[HSE06 ΔSCF on r²SCAN geometries] InGaZnO4 quenched into the amorphous state at 270 K ps⁻¹, O atom (neighbours Zn at 1.94 Å (which has 4 O), In at 2.05 Å (5 O), In at 2.06 Å (5 O)), defect-free, quenched sample 2 (remark: not checked against measurements; a learned potential made the glass): core-level O 1s binding-energy shift (relative to its element's mean in the defect-free film) = -0.80 eV